Simulation summary

Formula	Case	Theory	Remark	Result
Si DB with three O nearest neighbours near the interface of SiO2/4H-SiC, polar faces	4.6 Å into the amorphous SiO2 from interface 1, the Si face, (0001), of 4H-SiC against SiO2, total charge 0, reaction: Si• + NH3 → Si-NH2 + H	LC-ωPBE + transition-state theory with a kT/h prefactor	one path at one site in one model; the bonds that change differ from those named; not checked against measurements	base-10 logarithm of the reverse rate constant (s⁻¹) including zero-point energy at 125 °C 2.4; base-10 logarithm of the reverse rate constant (s⁻¹) including zero-point energy at 400 °C 6.9
electron-impact ion-pair formation from gas-phase ZrBr4 giving ZrBr3⁺ and Br⁻	-	CCSD(T)//ωB97X-D3(BJ)	not checked against measurements	Eth (thermochemical, 0 K) 8.63 eV